DFT results

Crystal, Case, Theory, Remark, Bader charge on that O atom [e]
O interstitial in amorphous In-Ga-Zn-O (In:Ga:Zn = 2:1:3), "charge -1, with O bonded to Zn at 2.00 Å, In at 2.22 Å, In at 2.28 Å, In at 2.40 Å", DFT-r2SCAN, a learned potential made the glass, -1.03